We ran r2SCAN meta-GGA on Sr2Pd4CuSn3 in P-4m2 and found that its hyperbolic bandwidth is 0.00 eV and its mean interband ε″ (800–2500 nm) is 32.